| Crystal | Space group | System | Functional | Remark | Result |
|---|---|---|---|---|---|
| SrIn2P2 | R-3m | Sn substituting for In, 1 in 14 | DFT-PBEsol | - | calculated energy gap between occupied and unoccupied states 0.000 eV |
| HgNa2Br4 | Cmmm, orthorhombic | neutral Hg_i, 28-atom simulation cell | DD-r²SCANH | - | calculated energy gap between occupied and unoccupied states 2.209 eV |
| Ge5Si3 | Pm | neutral Si vacancy (site 2 of 3), 32-atom cell | DFT (LDA) | - | calculated energy gap between occupied and unoccupied states 0.000 eV |
| SiP | P-3m1, trigonal | neutral V_P, 36-atom simulation cell | DSH | - | calculated energy gap between occupied and unoccupied states 0.000 eV |
| Hg10SSeTe8 | P1, triclinic | neutral O_i, 40-atom simulation cell | HSEsol | - | calculated energy gap between occupied and unoccupied states 0.151 eV |
| AuI | Fddd, orthorhombic | Ni_Au, sublattice concentration 1/16 | rVV10 | - | calculated energy gap between occupied and unoccupied states 0.105 eV |
| Au4Hf2ZrSn4 | I-42m | neutral Au interstitial, 33-atom cell | hybrid DFT (HSE06) | - | calculated energy gap between occupied and unoccupied states 0.000 eV |
| MgCd3Zn2O6 | R3 | Hg substituting for Cd, 1 in 12 | DFT-PBEsol | - | calculated energy gap between occupied and unoccupied states 0.183 eV |
| CdSnPAs | P1 | neutral As-on-Cd antisite, 32-atom cell | DFT (LDA) | - | calculated energy gap between occupied and unoccupied states 0.000 eV |
| CaMnP2O7 | P-1 | N substituting for O (site 7 of 7), 1 in 28 | HISS | - | calculated energy gap between occupied and unoccupied states 3.270 eV; total magnetic moment per cell 19 μ_B; largest atomic spin magnetic moment 4.497 μ_B |
| MnI2O6 | P2_1, monoclinic | N_O (site 6 of 6), 8.33% N-doped | DFT-PBEsol | not the ground state | calculated energy gap between occupied and unoccupied states 0.063 eV |
| Cd4Hg2Se5Te | P3m1 | Zn substituting for Cd (site 4 of 4), 1 in 16 | DFT (LDA) | - | calculated energy gap between occupied and unoccupied states 0.000 eV |
| In6WO12 | R-3 | N substituting for O (4-fold site), 4.17% N | DFT-PBEsol | - | calculated energy gap between occupied and unoccupied states 0.350 eV |
| α-PbO2-type GeO2 | Pbcn | Au substituting for Ge, 1 in 16 | r²SCAN+rVV10 | - | calculated energy gap between occupied and unoccupied states 0.877 eV |
| Ca3SiO | Pm-3m | - | BEEF-vdW | - | calculated energy gap between occupied and unoccupied states 0.026 eV |
| RbMnI3 | P-1 | neutral I vacancy (2-fold site), 30-atom cell | DD-RSH-CAM | - | calculated energy gap between occupied and unoccupied states 3.103 eV; total magnetic moment per cell 1 μ_B; largest atomic spin magnetic moment 4.822 μ_B |
| Al7P4As3 | P1, triclinic | neutral P_i, 28-atom simulation cell | TASK | - | calculated energy gap between occupied and unoccupied states 0.170 eV |
| pyrite-type PbO2 | Pa-3 | Mn substituting for Pb, 1 in 8 | DFT-PBEsol | - | calculated energy gap between occupied and unoccupied states 0.000 eV |
| ordered Hf0.2Ti0.8S2 | P-3m1, trigonal | neutral V_S (site 3 of 5), 45-atom simulation cell | SOGGA | - | calculated energy gap between occupied and unoccupied states 0.000 eV |
| chalcopyrite InCuSe2 | I-42d, tetragonal | Sc_In, sublattice concentration 1/8 | DFT-PBEsol | - | calculated energy gap between occupied and unoccupied states 0.000 eV |
| Mo2VTiO10 | P4, tetragonal | - | PBE0 | - | calculated energy gap between occupied and unoccupied states 3.366 eV; largest atomic spin magnetic moment 1.005 μ_B |
| WAl2O6 | P-31m, trigonal | neutral V_Al, 27-atom simulation cell | r²SCAN50 | - | calculated energy gap between occupied and unoccupied states 3.918 eV; total magnetic moment per cell 3 μ_B; largest atomic spin magnetic moment 0.560 μ_B |
| RuAg2Br6 | - | neutral V_Ru in a sheet, 36-atom simulation cell | DFT-PBEsol | doubtful: the moment doesn't fit the electron count, so bands are partly filled on this k-mesh | calculated energy gap between occupied and unoccupied states 0.000 eV |
| AlGa2In3Sb6 | Pm, monoclinic | Si_Sb (next to 1 Ga and 3 In), sublattice concentration 1/12 | DFT (LDA) | - | calculated energy gap between occupied and unoccupied states 0.000 eV |